Computed values

Crystal; Symmetry; Case; Functional; Result
NdPd2Sn2; I4/mmm, #139; [100] axis strained uniaxially by -1%; DFT (PBEsol); "c-axis length 10.89 Å; theoretical density 8.904 g/cm^3; mean nearest-neighbour (NN) spacing 2.789 Å; shortest Nd–neighbor distance in the first coordination shell 3.483 Å; distance from Nd to its farthest first-shell neighbor 3.563 Å; average lateral strain 0.605 %"
CoZn6Pd; P4/mmm, #123; pressurized to 15 GPa; r2SCAN meta-GGA; near-Fermi-level density of states (DOS, window half-width ≈ 0.2 eV) 0.439 states/eV per atom